DFT results

According to GW (G₀W₀@PBE), Ga2AlBN4 (space group Pm) has a calculated smallest direct gap of 3.869 eV. At the DFT (PBEsol) level, monoclinic Hf2ZrTiN4 (space group P2/m) (-2% biaxial strain parallel to (100)) shows a density of states within about 0.2 eV of the Fermi level of 0.341 states/eV per atom and a mean in-plane stress, positive in tension of -10.48 GPa.